DFT results

- MgPb5S2Se4 [P-1], neutral selenium vacancy (next to 6 Pb), 36-atom cell, from the pure elements: HSE06 hybrid DFT (remark: doubtful: it includes the strain energy of another functional's geometry) E_form 2.25 eV
- MnFeSi2 [P21], (100) surface, 4.4 Å film: r2SCAN meta-GGA (remark: doubtful: it includes the strain energy of another functional's geometry) surface energy per unit area 1.77 J/m²
- CoNi3Pt4 [I4/mmm]: PBEsol+DMFT largest long-lived d-shell local moment in the paramagnetic state 1.334 μ_B, largest instantaneous d-shell magnetic moment 1.818 μ_B, ratio of the quasiparticle effective mass to the band mass 2.042
- SrPb2O2Cl2 [C2/m]: HSE06 hybrid DFT calculated energy band gap 3.38 eV
- BaGdO3(10-10) [R-3c], 3.6 Å film: HSE12s magnetization M 1.20 μB per atom
- PtPdTe2Se2 [Pc], neutral platinum vacancy, 24-atom cell, from the pure elements: r2SCAN meta-GGA (remark: doubtful) E_form 0.52 eV
- FrYO2 [P63/mmc], N substituting for O, 1 in 16: revM06 (remark: doubtful) calculated widest DOS gap near the Fermi level EF 3.783 eV
- BaAuCu [P-6m2], Li substituting for Au, 1 in 8: r2SCAN meta-GGA D(E) averaged from about 0.4 eV below to about 0.4 eV above EF 0.412 states/eV per atom